compound, symmetry, method, electron effective mass [electron masses]
TiZrO4, P21, GGA-PBE, 3.84